DFT results

Ga₃O₃(AsO₄) (R3m)
functional: r2SCANh
atomic volume: 11.4 Å³ per atom

LaPt2Ge2 (P21/c)
functional: DFT-r2SCAN
mass density: 11.48 g/cm^3
energy above the convex hull of competing phases: -69 meV/atom
crystal binding energy relative to isolated atoms: 5.66 eV atom⁻¹
electronic DOS g(EF): 0.38 per eV per atom

ordered Mg₀.₅Hg₀.₅O (R3̄m), (011̄2) facet
functional: r2SCAN+rVV10
surface energy σ: 0.62 J m⁻²

CaZnF₄ (I4₁/a)
functional: DFT-r2SCAN
r2SCAN electronic dielectric constant: 2.27

NaGa(SeO4)2 (C2/m)
functional: DFT-HSE06
calculated min. direct gap: 5.02 eV

ZnWO4 (P2/c)
functional: r2SCAN+U
calculated min. direct gap: 3.47 eV

Al (Fm-3m)
functional: DFT-r2SCAN
magnetization M: 0.00 Bohr magnetons per atom

BaAuO2 (C2/m)
functional: G0W0 with spin-orbit coupling
calculated energy band gap: 2.93 eV

Ti₃SnN (Cmcm)
functional: DFT-r2SCAN
mass density: 6.14 g/cm^3
energy above the convex hull of competing phases: -32 meV/atom
crystal binding energy relative to isolated atoms: 5.50 eV atom⁻¹
electronic DOS g(EF): 0.62 per eV per atom

ScAl₂CON (R3̄m), (101̄1) facet
functional: DFT-r2SCAN
surface energy σ: 1.98 J m⁻²

defect chalcopyrite zinc gallium telluride (I4̄)
functional: r2SCAN+rVV10
Eb (hydrogenic donor): 37.3 meV
orbit radius of a donor electron in the hydrogenic model: 16.6 angstrom
static dielectric constant for point-charge screening: 11.6

SrY₂Se₄ (Pnma)
functional: r2SCAN+rVV10
shear modulus of elasticity: 29 GPa
elastic modulus: 74 GPa

ScMn₂B₂ (I4/mmm), double counting: fixed, kelvin: 600
functional: r2SCAN+DMFT at 600 K with a fixed double counting
magnetic-ion contribution to the states at the poorer edge of the DMFT gap (0 if there is no gap or a wide band sets it): 0.00 %

YFe₄Ge₂ (Pnnm)
functional: DFT-r2SCAN
mean E_vac for a set of vacancies: 1.72 eV

calcite-type TiBO3 (R-3c), neutral O vacancy
functional: DFT-r2SCAN
total magnetic moment change ΔM upon vacancy formation: 0.00 Bohr magnetons

Ag₂HgGeSe₃S (Cm)
functional: DFT-r2SCAN
r2SCAN electronic dielectric constant: 9.82